Simulation summary

We ran r²SCAN on the point defect Mg_{V} in CV2 (P-3m1, no. 164) (1 in every 18 substituted) (remark: doubtful: the average over energy may be far from the value at the Fermi level itself, and can even change the other way) and found that its average DOS within approximately ±0.4 eV of the Fermi level is 0.567 states/eV per atom. When the point defect Pb_{Au} (site 2 of 2) in scandium gold oxide (ScAuO3) (Cmmm, no. 65) (1 in every 6 substituted) is calculated with TASK, the calculated largest gap near EF is 1.724 eV and the calculated electronic gap between occupied and empty levels is 0.000 eV. We ran r²SCAN on intermetallic MgScAu2 (Fm-3m, no. 225) and found that its volume is 18.4 Å3/atom. When the point defect Sn_{Si} (6-fold site) in nickel silicide (Ni3Si4) (R-3m, no. 166) (1 in every 16 substituted) is calculated with HISS, the average DOS within approximately ±0.4 eV of the Fermi level is 0.218 states/eV per atom. We ran r²SCAN on yttrium iron antimonide (Y6FeSb2) (P-62m, no. 189) and found that its average DOS within approximately ±0.4 eV of the Fermi level is 0.817 states/eV per atom, its spin polarization near the Fermi level is -10.80 % and its maximum local spin moment is 2.481 Bohr magnetons. We ran GGA-PBEsol on a (0 1 0)-oriented surface of cadmium zinc oxide (Cd5ZnO6) (C2/m, no. 12) (9.8 Å thick layer) and found that its vacuum work function is 4.76 eV. When the (110) surface of fluorite-type PtSn2 (Fm-3m) (6.8 Å film) is calculated with LDA, the average DOS within approximately ±0.2 eV of the Fermi level is 0.639 states/eV per atom. We ran r2SCAN+SOC on a (1 0 1)-oriented surface of intermetallic Ti4IrAu (P4/mmm, no. 123) (11.6 Å thick layer) (remark: doubtful: it includes the strain energy of another functional's geometry) and found that its surface energy per unit area is 2.30 J/m². When the neutral point defect Vac_{N} (site 2 of 3) in Ta4WC2N3 (Cm, no. 8) (30-atom supercell) is calculated with HSE06, the average DOS within approximately ±0.4 eV of the Fermi level is 0.262 states/eV per atom. When InGa2AlO6 (R-3) is calculated with r2SCAN+D4, the effective mass of electrons is 0.29 m0. When the point defect F_{O} (next to 3 Na, 2 Ni and 1 Pb) in sodium nickel lead oxide (Na2NiPbO4) (P2/m, no. 10) (12.5% F substitution) is calculated with HSE06 (remark: doubtful), the calculated largest gap near EF is 0.487 eV. We ran r²SCAN on the neutral point defect Vac_{Ir} in intermetallic Ta2IrGa3 (P63/mmc, no. 194) (36-atom supercell) and found that its maximum host-atom displacement is 0.233 angstrom. When a (1 0 0)-oriented surface of ordered Ta0.875Nb0.125 (I4/mmm, no. 139) (4.6 Å thick layer) is calculated with HSE06, the average DOS within approximately ±0.2 eV of the Fermi level is 1.200 states/eV per atom. We ran r2SCAN+rVV10 on intermetallic Pt8PdCu2 (C2/m, no. 12) and found that its formation energy from the elements is -0.08 eV per atom. We ran LDA on the point defect Cl_{S} (site 1 of 3) in lanthanum nickel indium sulfide (La3NiInS7) (P63, no. 173) (1 in every 14 substituted) (remark: not the ground state) and found that its net spin magnetic moment per cell is 3 Bohr magnetons and its maximum local spin moment is 1.006 Bohr magnetons. We ran rev-vdW-DF2 on the point defect Cl_{S} (site 5 of 7) in TaW3S7Se (Pm, no. 6) (1 in every 28 substituted) and found that its average DOS within approximately ±0.4 eV of the Fermi level is 0.202 states/eV per atom. We ran HSE06 on a nanosheet of titanium manganese selenide (TiMnSe4) (C2/m, no. 12) (2L) (remark: doubtful: this k-mesh is coarse for a metal) and found that its vacuum work function is 5.59 eV. When the neutral point defect Vac_{Cu} in intermetallic RuCuZn2 (P4/mmm, no. 123) (32-atom supercell) is calculated with r²SCAN, the average nearest-neighbor outward relaxation at the defect site is -0.028 angstrom and the maximum host-atom displacement is 0.075 angstrom. We ran r²SCAN on the neutral point defect Vac_{S} (site 4 of 4) in scandium sulfide (Sc5S7) (C2/m, no. 12) (36-atom supercell) and found that its average nearest-neighbor outward relaxation at the defect site is 0.175 angstrom and its maximum host-atom displacement is 0.186 angstrom. We ran WC on a nanosheet of NbPtS2Te2 (remark: doubtful) and found that its vacuum work function is 4.57 eV. When a (1 0 0)-oriented surface of Ba2Ag3Se2S2 (I4/mmm, no. 139) (9.5 Å thick layer) is calculated with HSE06 (remark: doubtful: it includes the strain energy of another functional's geometry), the surface energy per unit area is 0.39 J/m². We ran HSE06 on the (0001) surface of Sc6Sn2O (P-3m1) (10.2 Å film) and found that its vacuum work function is 3.90 eV. When ZrRuSb (F-43m) is calculated with AM05, the average DOS within approximately ±0.4 eV of the Fermi level is 1.123 states/eV per atom. We ran PET-OMat-S (machine-learned potential) on intermetallic TiRhCoZn (F-43m, no. 216) and found that its volume is 13.3 Å3/atom.